With r2SCAN+rVV10, we obtain for polar orthorhombic (Pca21) HfO2 with Mg on 3.12% of the cation sites and compensating vacancies on 1.56% of the O sites ((001) film at +1% biaxial strain, one quasi-random Hf31MgO63 cell, uniform polarization reversal with oxygen crossing the cation planes, through Pbcm) a mean anion shift relative to the cation sublattice of 0.708 Å and a path-averaged dynamical charge of the anion of -2.04 e.

With binary-encounter-Bethe (BEB) theory on Hartree-Fock orbitals with an ωB97M-V threshold, we obtain for gaseous MgCp(NHMe) (name: (cyclopentadienyl)(methylamido)magnesium) (remark: not checked against measurements) an ionization rate constant K$_{iz}$ for Maxwellian electrons at T$_{e}$ = 2 eV of 1.1e-15 m³/s, an ionization rate constant K$_{iz}$ for Maxwellian electrons at T$_{e}$ = 3 eV of 6.4e-15 m³/s, an ionization rate constant K$_{iz}$ for Maxwellian electrons at T$_{e}$ = 5 eV of 3.2e-14 m³/s and an ionization rate constant K$_{iz}$ for Maxwellian electrons at T$_{e}$ = 10 eV of 1.5e-13 m³/s.

With HSE06-D3(BJ)//r2SCAN+rVV10, we obtain for the reaction GeH3CH3(g) → GeH2CH3* + H* (dissociative adsorption) at two neighbouring rebonded atoms at a step's foot (bare Si and bare Si) on otherwise H-covered Si(001)-2×1 with rebonded SB steps (4.73 nm² cell) (remark: not checked against measurements) an adsorption energy prior to reaction, negative for binding of -0.53 eV and a reaction energy from separated reactants to product of -2.82 eV.

With r2SCAN+rVV10, we obtain for the reaction Mo(CO)6 → Mo(CO)5* + CO* at a full inhibitor layer of HCOOH (bound by HCOOH → CHO2* + ½ H2; 7.2 per nm²), less one molecule per cell, on Mo(110) (clean surface) (1.54 nm² surface unit cell) (remark: not checked against measurements; the inhibitors move aside, over an unknown barrier) a ΔE$_{rxn}$ (separated reactants → adsorbed products) of -1.32 eV.

With rev-vdW-DF2//r2SCAN+rVV10, we obtain for the reaction O-H* + MoOCl4 → O-MoCl4(OH)* on OH-functionalized 4H-SiC(0001) with one group on each top-layer Si atom (0.98 nm² surface unit cell) (remark: r2SCAN+rVV10 missed its lab check on barriers; a lower path may exist; on the hexagonally stacked one of this polytype's two terraces) a transition-state energy relative to the separated reactants of 0.83 eV.

With HSE06 on r2SCAN+rVV10 geometries, we obtain for a free-standing (001) film of 8 cation layers cut from polar orthorhombic (Pca21) ZrO2 (polar axis c, with 2 H2O taken up on each face per 27 Å² cell, faces named by its polarization as cut) (remark: not checked against measurements; the film left that phase as it relaxed, and what it became depends on the search) a surface excess energy per unit area relative to the parent crystal and gaseous H$_{2}$O at 0 K, averaged over both sides of -0.184 J/m^2 and an energy with respect to the bulk monoclinic (P21/c) phase and isolated H$_{2}$O at 0 K of 24.3 meV per cation.

With r²SCAN, we obtain for the Σ25 (430)[001] symmetric tilt grain boundary in diamond-cubic Ge (remark: not checked against measurements; may depend on the cell's size) a work of separation relative to the crystal's relaxed free surfaces of 1.82 J/m^2.

With r2SCAN on r2SCAN+rVV10 geometries, we obtain for an F atom (bonded to W; one of 4 alike) of intact adsorbed WF6 on HfO$_{2}$($\bar{1}$11) (monoclinic, clean surface) (adsorbed at a surface density of 0.76 × 10¹⁴ per cm²) (remark: at best metastable, as a reacted form is lower) a ground-state q$_{Bader}$(F) of -0.59 e, a Bader charge on F in the core-hole state, including the charge of the hole of 0.05 e, a Bader electrons gained by the adsorbate upon core-hole creation (overestimates the charge transfer) of 0.22 and a spread of initial-state F 1s binding-energy shifts over like sites (maximum minus minimum) of 0.28 eV.

With r2SCAN with semicore states, we obtain for an In atom (bonded to 5 O at 2.05 to 2.26 Å) in amorphous In-Ga-Zn oxide (In:Ga:Zn = 1:1:2) (defect-free, quenched sample 6) (remark: such values missed their lab check, which had only other elements; a learned potential made the glass) a ¹¹⁵In quadrupole coupling C_Q (eQV_zz/h) of -202 MHz.

With r²SCAN, we obtain for Ta/Cu(111) (fcc) with one Ta adatom per cell (in-plane cell area 89 Å²) (remark: not checked against measurements; a lower electronic state was found but not used) a fraction of reflected electrons with conserved in-plane wavevector of 0.25 and a probability of electron reflection into another band of 0.00.

With ωB97X-D3(BJ), we obtain for gaseous SiCl2(NCO) (name: dichloro(isocyanato)silicon) a zero point energy (ZPE) of 0.478 eV and a maximum harmonic wavenumber ν̃_max of 2388 1/cm.

Calculations on O diffusion along the Σ7 (321)[-111] symmetric tilt grain boundary in fcc Rh with RPBE (remark: the same calculation in r2SCAN missed its lab check) yield an E$_{segr}$ vs the solute in its ground-state site in bulk Rh (<0 = bound) of -0.94 eV.

With detailed balance with unit sticking on RPBE//rev-vdW-DF2, we obtain for SiH$_{4}$ on δ-Ni$_{2}$Si(100), Ni-terminated, in the b < a < c axis setting (remark: the same calculation in rev-vdW-DF2 missed its lab check on binding energies) a log10 of the rate constant for desorption in s⁻¹ at 200 °C of 4.4, a log10 of the rate constant for desorption in s⁻¹ at 300 °C of 6.3 and a log10 of the rate constant for desorption in s⁻¹ at 400 °C of 7.7.

With transition-state theory with Eckart tunneling on r2SCAN-D4//ωB97X-D3(BJ), we obtain for the gas-phase oxidative addition Co(CH2CHCH2)(CO)2 + NH3 → CoH(CH2CHCH2)(NH2)(CO)2 (remark: the same calculation in ωB97M-V missed its lab check on rates; may be far slower at low pressure) a common logarithm of the high-pressure limiting rate coefficient in cm³ molecule⁻¹ s⁻¹ at 100 °C of -31.6, a common logarithm of the high-pressure limiting rate coefficient in cm³ molecule⁻¹ s⁻¹ at 200 °C of -27.8, a common logarithm of the high-pressure limiting rate coefficient in cm³ molecule⁻¹ s⁻¹ at 300 °C of -25.2 and a common logarithm of the high-pressure limiting rate coefficient in cm³ molecule⁻¹ s⁻¹ at 400 °C of -23.4.

With optB88-vdW//rev-vdW-DF2, we obtain for CH$_{3}$CH$_{2}$OH(ad) → CH$_{3}$CHOH(ad) + H(ad) on EtCp/Ru(0001) (EtCp precoverage 1.9 × 10¹⁴ cm⁻²) (1.59 nm² surface supercell) (remark: the same calculation in rev-vdW-DF2 missed its lab check on clean surfaces' barriers) an activation energy from the adsorbed reactant of 1.07 eV, an activation energy of the reverse reaction from the separately adsorbed products of 1.16 eV and a transition-state energy relative to the gas-phase reactant of 0.32 eV.

With HISS, we obtain for amorphous In-Zn oxide (In:Zn = 1:1) (remark: a learned potential made the glass; larger cells give narrower gaps) a calculated E$_{g}$ with tail states of 2.86 eV.

Calculations on the reaction Zn* + 2 Cl* + CH3CN(g) → Zn vacancy + ZnCl2(CH3CN)(g) at a top Zn atom (originally bonded to 4 Cl) on δ-phase ZnCl$_{2}$(100) (surface unit cell of 1.82 nm²) with RPBE//r2SCAN+rVV10 (remark: not checked against measurements) yield an overall reaction energy per removed atom of 0.82 eV.

Calculations on gaseous Y(C2H12B2N)3(thf) (C2H12B2N has SMILES [BH3-][N+]([BH3-])(C)C) (from the crystal with space group Pca21, 8 formula units per primitive cell) with rev-vdW-DF2 yield a dipole moment μ of 4.16 D, an average length of the Y–O bonds of 2.478 Å and an average length of the Y–B bonds of 2.774 Å.

Calculations on an O atom (bonded to 1 In, 1 Ga and 1 Zn; 2.00 Å from the defect) at an O vacancy holding two H (charge +2; as one H on metal and a hydroxyl; the missing O was bonded to 1 In, 1 Ga and 1 Zn; nearest metals Ga at 1.6 Å, Zn at 2.0 Å, Zn at 3.0 Å, In at 3.0 Å and In at 3.6 Å) in a-InGaZnO$_{4}$ at a low density of 5.24 g/cm³ with r²SCAN (remark: not checked against measurements; a learned potential made the glass; without the cell's charged background, about 0.2 eV higher per unit of positive charge; with the core hole its sign may differ) yield an initial-state O 1s core-level binding energy shift relative to the O average in the defect-free film of 0.31 eV and a ΔE$_{B}$(O 1s, initial state) with respect to the same site in the defect-free cell of 0.48 eV.

With PBEsol + Boltzmann transport with a constant mean free path, we obtain for HfRuSi (P$\bar{6}$2m, No. 189) (r²SCAN geometry) (remark: the same calculation in r2SCAN missed its lab check; so anisotropic that a polycrystal's value can lie far from the mean) a 295 K ordinary Hall coeff. (low field, B along a, − for electrons, + for holes) of -3.41 ×10⁻¹⁰ m³/C, a low-field ordinary R$_{H}$ (295 K, H ∥ c) of -4.46 ×10⁻¹⁰ m³/C and an orientationally averaged weak-field ordinary Hall coefficient at 295 K of -3.76 ×10⁻¹⁰ m³/C.

With HSE06 ΔSCF on r2SCAN geometries, we obtain for O-site F in hafnon (HfSiO$_{4}$) (charge +1, atom: Hf with 7 O at 2.03 to 2.29 Å and 1 F at 2.28 Å, 2.3 Å from the defect) (remark: such values missed their lab check, which had only other elements; the frozen core may make Hf's shifts 10 to 20% too large) a Hf 4f core-level shift relative to the perfect crystal of 0.60 eV.

Calculations on BaMgGe (P4/nmm, No. 129) (r²SCAN geometry) with r2SCAN + Boltzmann transport with a constant relaxation time (remark: this method missed its lab check on Hall coefficients for a constant mean free path; its Fermi surface is small, so slight doping could change this greatly; the mean Hall coefficient's sign depends on the scattering that is assumed; so anisotropic that a polycrystal's value can lie far from the mean) yield a 295 K ordinary Hall coeff. (low field, B along a, − for electrons, + for holes) of -17.0 ×10⁻¹⁰ m³/C, a low-field ordinary R$_{H}$ (295 K, H ∥ c) of -36.7 ×10⁻¹⁰ m³/C and an orientationally averaged weak-field ordinary Hall coefficient at 295 K of -23.6 ×10⁻¹⁰ m³/C.

Calculations on the gas-phase reaction CuCp(NCMe) → CuCp + MeCN (NCMe: acetonitrile) with PBE0-D3(BJ) (remark: this method missed its lab check) yield a bond strength as the dissociation enthalpy at T = 298 K of 153.5 kJ/mol and an entropy of reaction at 298 K and 1 bar of 145 J/(mol K).

With r2SCAN ΔSCF on r2SCAN+rVV10 geometries, we obtain for a Cl atom (in AlClH2N; bonded to Al; accepting 2 H bonds from N) of the adsorbed product of the step N-AlMeCl* + NH3 → N-AlCl(NH2)* + CH4 (earlier: AlMe2Cl monomer binds at N-H and loses Me as CH4) on AlN(10-10), with one NH2 on each top Al and one H on each top N (coverage 1.08 per nm²) (remark: not checked against measurements; the product may have lower forms) a core-level Cl 2p3/2 binding-energy shift (relative to Cl bonded to Al in gaseous AlMe2Cl) of -1.99 eV, an initial-state part of the Cl 2p3/2 shift (relative to Cl bonded to Al in gaseous AlMe2Cl) of -0.69 eV and a final-state (screening) part of the Cl 2p3/2 shift (relative to Cl bonded to Al in gaseous AlMe2Cl) of -1.30 eV.